First-principles data

1. tetragonal V2Ru3Zn (space group P4/mmm): PBEsol density of states within about 0.4 eV of the Fermi energy 0.688 states/eV per atom